Simulation summary

According to transition-state theory on optB88-vdW//r²SCAN+rVV10, the reaction O-[C3H9Si]* + MoO2Cl2 → O-MoOCl2(O[C3H9Si])* at a full inhibitor layer of (dimethylamino)trimethylsilane (bound by SiMe3(NMe2) + H* → SiC3H9* + C2H7N; 3.9 per nm²), less one molecule per cell, on a-Ta2O5 slab with 4.7 surface OH per nm² (1.27 nm² cell, gas at 10 Pa) (remark: not checked against measurements; one patch of a glass that a learned potential made; the product can fall back, so it assumes a further step that takes 1 s; the slab has a lower form; with estimated vibrations) has a log₁₀ of the net reaction rate per surface site (s⁻¹) at 250 °C, side reactions ignored of -11.0, a log₁₀ of the net reaction rate per surface site (s⁻¹) at 400 °C, side reactions ignored of -10.0 and a log₁₀ of the net reaction rate per surface site (s⁻¹) at 550 °C, side reactions ignored of -10.6.

At the transition-state theory on rev-vdW-DF2//r²SCAN+rVV10 level, the reaction MoF6 → MoF5* + F* at a full inhibitor layer of ethanol (bound by EtOH + OH* → C2H5O* + H2O; 3.4 per nm²) on a-SiO2 slab with 4.1 surface OH per nm² (1.45 nm² cell, gas at 10 Pa) (remark: not checked against measurements; one patch of a glass that a learned potential made; the product can fall back, so it assumes a further step that takes 1 s; the slab has a lower form; with estimated vibrations) shows a log₁₀ of the net reaction rate per surface site (s⁻¹) at 250 °C, side reactions ignored of -14.5, a log₁₀ of the net reaction rate per surface site (s⁻¹) at 400 °C, side reactions ignored of -14.3 and a log₁₀ of the net reaction rate per surface site (s⁻¹) at 550 °C, side reactions ignored of -14.1.

At the transition-state theory on rev-vdW-DF2//r²SCAN+rVV10 level, the reaction O-H* + HfCl4 → O-HfCl3* + HCl at a full inhibitor layer of butylphosphonic acid (bound by BuPO3H2 + OH* → PC4H10O3* + H2O; 3.3 per nm²) on a-HfO2 slab with 6.7 surface OH per nm² (1.19 nm² cell, gas at 10 Pa) (remark: not checked against measurements; one patch of a glass that a learned potential made; the top may be a constrained point on the way into the layer; with estimated vibrations) shows a log₁₀ of the net reaction rate per surface site (s⁻¹) at 150 °C, side reactions ignored of -0.1, a log₁₀ of the net reaction rate per surface site (s⁻¹) at 250 °C, side reactions ignored of -0.3 and a log₁₀ of the net reaction rate per surface site (s⁻¹) at 350 °C, side reactions ignored of -0.5.

At the transition-state theory on rev-vdW-DF2//r²SCAN+rVV10 level, the reaction PH3 → PH2* + H* (opening one of the surface's Si-Si bonds) on Si(110) at 1 ML H coverage (one H on every top-layer Si) (1.25 nm² cell, gas at 10 Pa) (remark: this method missed its lab check on sticking probabilities; the product can fall back, so it assumes a further step that takes 1 s) shows a log₁₀ of the net reaction rate per surface site (s⁻¹) at 150 °C, side reactions ignored of -18.3, a log₁₀ of the net reaction rate per surface site (s⁻¹) at 250 °C, side reactions ignored of -14.6, a log₁₀ of the net reaction rate per surface site (s⁻¹) at 350 °C, side reactions ignored of -13.4 and a log₁₀ of the net reaction rate per surface site (s⁻¹) at 450 °C, side reactions ignored of -13.0.

At the transition-state theory on r²SCAN+rVV10 level, the reaction Ru(tmm)(CO)3 → C7H5O3Ru* + H* (by C-H scission; Ru(tmm)(CO)3 = tricarbonyl(trimethylenemethane)ruthenium) at a full inhibitor layer of butanal (bound by butanal → C4H7O* + ½ H2; 3.8 per nm²) on clean (0001) facet of Ru (1.57 nm² cell, gas at 10 Pa) (remark: not checked against measurements; assumes that the H is carried off; the inhibitors move aside, over an unknown barrier; with estimated vibrations) shows a log₁₀ of the net reaction rate per surface site (s⁻¹) at 150 °C, side reactions ignored of -6.7, a log₁₀ of the net reaction rate per surface site (s⁻¹) at 250 °C, side reactions ignored of -5.7 and a log₁₀ of the net reaction rate per surface site (s⁻¹) at 350 °C, side reactions ignored of -4.9.

According to transition-state theory on rev-vdW-DF2//r²SCAN+rVV10, the reaction Hf(OtBu)4 → C16H35HfO4* + H* (by C-H scission; Hf(OtBu)4 = tetrakis(tert-butoxo)hafnium) at a full inhibitor layer of acetylacetone (enol) (bound by Hacac → C5H7O2* + ½ H2; 2.7 per nm²), less one molecule per cell, on bare W(110) (1.48 nm² cell, gas at 10 Pa) (remark: not checked against measurements; assumes that the H is carried off; its electronic state is in doubt; with estimated vibrations) has a log₁₀ of the net reaction rate per surface site (s⁻¹) at 150 °C, side reactions ignored of -2.5, a log₁₀ of the net reaction rate per surface site (s⁻¹) at 250 °C, side reactions ignored of -3.5 and a log₁₀ of the net reaction rate per surface site (s⁻¹) at 350 °C, side reactions ignored of -4.1.

According to transition-state theory on r²SCAN+rVV10, the reaction C3H7Cl2OSi* + H* → C3H8Cl2OSi at a full inhibitor layer of trichloro(propyl)silane (bound by Si(nPr)Cl3 + H* → SiC3H7Cl2* + HCl; 2.7 per nm²) on amorphous Al2O3 with 7.2 OH per nm² (1.11 nm² cell) (remark: this method missed its lab check on layers' densities and losses; one patch of a glass that a learned potential made; the loss may only thin the layer; the slab has a lower form) has a log₁₀ of the net reaction rate per surface site (s⁻¹) at 150 °C, side reactions ignored of -1.3, a log₁₀ of the net reaction rate per surface site (s⁻¹) at 250 °C, side reactions ignored of 2.5, a log₁₀ of the net reaction rate per surface site (s⁻¹) at 350 °C, side reactions ignored of 5.0 and a log₁₀ of the net reaction rate per surface site (s⁻¹) at 450 °C, side reactions ignored of 6.8.

At the transition-state theory on rev-vdW-DF2//r²SCAN+rVV10 level, the reaction C5H7N2* + H2 → IMe + H* at a full inhibitor layer of 1,3-dimethylimidazol-2-ylidene (bound by IMe → C5H7N2* + ½ H2; 2.6 per nm²) on clean (110) facet of Mo (1.54 nm² cell, gas at 10 Pa) (remark: r2SCAN+rVV10 missed its lab check on layers' densities and losses; a lower path may exist; the loss may only thin the layer; the saddle may be that of another motion) shows a log₁₀ of the net reaction rate per surface site (s⁻¹) at 150 °C, side reactions ignored of -18.0, a log₁₀ of the net reaction rate per surface site (s⁻¹) at 250 °C, side reactions ignored of -11.0, a log₁₀ of the net reaction rate per surface site (s⁻¹) at 350 °C, side reactions ignored of -7.5 and a log₁₀ of the net reaction rate per surface site (s⁻¹) at 450 °C, side reactions ignored of -5.2.

At the transition-state theory on HSE06-D3(BJ)//r²SCAN+rVV10 level, the reaction NH2* + MeSO3H → O3SMe* + NH3 (MeSO3H = methanesulfonic acid) on amorphous Si3N4 with 4.3 NH2 and 4.3 NH per nm² (1.16 nm² cell, gas at 10 Pa) (remark: r2SCAN+rVV10 missed its lab check on sticking probabilities; its edge-sharing tetrahedra may be unusually reactive; one patch of a glass that a learned potential made; the slab has a lower form) shows a log₁₀ of the net reaction rate per surface site (s⁻¹) at 150 °C, side reactions ignored of 4.3, a log₁₀ of the net reaction rate per surface site (s⁻¹) at 250 °C, side reactions ignored of 3.8, a log₁₀ of the net reaction rate per surface site (s⁻¹) at 350 °C, side reactions ignored of 3.2 and a log₁₀ of the net reaction rate per surface site (s⁻¹) at 450 °C, side reactions ignored of 2.6.

According to transition-state theory on optB88-vdW//r²SCAN+rVV10, the reaction HfCp(NMe2)3 → Hf(C5H5)(NMe2)2* + NMe2* (HfCp(NMe2)3 = (cyclopentadienyl)tris(dimethylamido)hafnium) at a full inhibitor layer of methanesulfonic acid (bound by MeSO3H → CH3SO3* + ½ H2; 5.4 per nm²), less one molecule per cell, on clean (111) facet of Cu (1.48 nm² cell, gas at 10 Pa) (remark: not checked against measurements; an unconfirmed saddle; the inhibitors move aside, over an unknown barrier; the product can fall back, so it assumes a further step that takes 1 s; the reference layer relaxed to a lower form; with estimated vibrations) has a log₁₀ of the net reaction rate per surface site (s⁻¹) at 150 °C, side reactions ignored of -21.5, a log₁₀ of the net reaction rate per surface site (s⁻¹) at 250 °C, side reactions ignored of -20.7 and a log₁₀ of the net reaction rate per surface site (s⁻¹) at 350 °C, side reactions ignored of -20.1.

At the transition-state theory on rev-vdW-DF2//r²SCAN+rVV10 level, the reaction O-H* + Ru(EtCp)2 → O-Ru(EtCp)* + EtCpH (Ru(EtCp)2 = bis(ethylcyclopentadienyl)ruthenium) at a full inhibitor layer of acetic acid (bound by AcOH + OH* → C2H3O2* + H2O; 3.4 per nm²), less one molecule per cell, on a-WO3 surface (4.1 OH nm⁻²) representing the native oxide of tungsten (1.46 nm² cell, gas at 10 Pa) (remark: not checked against measurements; from a constrained structure, not a true saddle; its electronic state is in doubt; one patch of a glass that a learned potential made; the separated products may be too high; with estimated vibrations) shows a log₁₀ of the net reaction rate per surface site (s⁻¹) at 150 °C, side reactions ignored of -9.3, a log₁₀ of the net reaction rate per surface site (s⁻¹) at 250 °C, side reactions ignored of -7.6 and a log₁₀ of the net reaction rate per surface site (s⁻¹) at 350 °C, side reactions ignored of -6.6.

At the transition-state theory on optB88-vdW//r²SCAN+rVV10 level, the reaction HfCl4 → HfCl3* + Cl* at a full inhibitor layer of aniline (bound by aniline → C6H6N* + H*; 4.5 per nm²) on clean C54-TiSi2(001) (1.57 nm² cell, gas at 10 Pa) (remark: not checked against measurements; from a constrained structure, not a true saddle; the inhibitors move aside, over an unknown barrier; the product can fall back, so it assumes a further step that takes 1 s; the slab has a lower form; the top may be a constrained point on the way into the layer; with estimated vibrations) shows a log₁₀ of the net reaction rate per surface site (s⁻¹) at 150 °C, side reactions ignored of -32.8, a log₁₀ of the net reaction rate per surface site (s⁻¹) at 250 °C, side reactions ignored of -29.2 and a log₁₀ of the net reaction rate per surface site (s⁻¹) at 350 °C, side reactions ignored of -26.7.

At the transition-state theory on r²SCAN+rVV10 level, the reaction O-H* + Ru(PhEt)(Et-chd) → O-Ru(Et-chd)(PhEt·H)* (Ru(PhEt)(Et-chd) = (1-ethyl-1,4-cyclohexadiene)(ethylbenzene)ruthenium) on a-TiO2 slab with 4.1 surface OH per nm² (1.46 nm² cell, gas at 10 Pa) (remark: this method missed its lab check on sticking probabilities; a higher saddle may lie on the way; a lower path may exist; crowded by its periodic images; one patch of a glass that a learned potential made; the product can fall back, so it assumes a further step that takes 1 s; the saddle covers only part of the step; with estimated vibrations) shows a log₁₀ of the net reaction rate per surface site (s⁻¹) at 150 °C, side reactions ignored of -5.1, a log₁₀ of the net reaction rate per surface site (s⁻¹) at 250 °C, side reactions ignored of -6.2, a log₁₀ of the net reaction rate per surface site (s⁻¹) at 350 °C, side reactions ignored of -7.8 and a log₁₀ of the net reaction rate per surface site (s⁻¹) at 450 °C, side reactions ignored of -8.9.

At the transition-state theory on rev-vdW-DF2//r²SCAN+rVV10 level, the reaction [C2H3O2]* + Zr(NMe2)4 → NMe2* + [C2H3O2]Zr(NMe2)3* (Zr(NMe2)4 = tetrakis(dimethylamido)zirconium) at a full inhibitor layer of acetic acid (bound by AcOH → C2H3O2* + ½ H2; 5.6 per nm²) on pristine (100) surface of TiN (1.78 nm² cell, gas at 10 Pa) (remark: not checked against measurements; a higher saddle may lie on the way; an unconfirmed saddle; its electronic state is in doubt; the product can fall back, so it assumes a further step that takes 1 s; with estimated vibrations) shows a log₁₀ of the net reaction rate per surface site (s⁻¹) at 150 °C, side reactions ignored of -30.7, a log₁₀ of the net reaction rate per surface site (s⁻¹) at 250 °C, side reactions ignored of -27.1 and a log₁₀ of the net reaction rate per surface site (s⁻¹) at 350 °C, side reactions ignored of -26.0.

At the transition-state theory on r²SCAN+rVV10 level, the reaction Mo(MeCp)(CO)2(NO) → Mo(CO)2(NO)* + MeCp* (Mo(MeCp)(CO)2(NO) = dicarbonyl(methylcyclopentadienyl)(nitrosyl)molybdenum) on Cu2O(100) surface bearing 5.6 bridging OH groups per nm², representing the native oxide of copper (1.43 nm² cell, gas at 10 Pa) (remark: this method missed its lab check on sticking probabilities; the product can fall back, so it assumes a further step that takes 1 s; with estimated vibrations) shows a log₁₀ of the net reaction rate per surface site (s⁻¹) at 150 °C, side reactions ignored of -21.3, a log₁₀ of the net reaction rate per surface site (s⁻¹) at 250 °C, side reactions ignored of -20.1, a log₁₀ of the net reaction rate per surface site (s⁻¹) at 350 °C, side reactions ignored of -19.2 and a log₁₀ of the net reaction rate per surface site (s⁻¹) at 450 °C, side reactions ignored of -18.6.

At the transition-state theory on rev-vdW-DF2//r²SCAN+rVV10 level, the reaction aniline → NHPh* + H* (by N-H scission, on the surface's metal atoms) on bare tetragonal W2N(001), of the β-Mo2N type (1.46 nm² cell, gas at 10 Pa) (remark: this method missed its lab check on sticking probabilities; assumes that the H is carried off; its electronic state is in doubt; the slab has a lower form; with estimated vibrations) shows a log₁₀ of the net reaction rate per surface site (s⁻¹) at 150 °C, side reactions ignored of 3.0, a log₁₀ of the net reaction rate per surface site (s⁻¹) at 250 °C, side reactions ignored of 4.2, a log₁₀ of the net reaction rate per surface site (s⁻¹) at 350 °C, side reactions ignored of 4.3 and a log₁₀ of the net reaction rate per surface site (s⁻¹) at 450 °C, side reactions ignored of 4.3.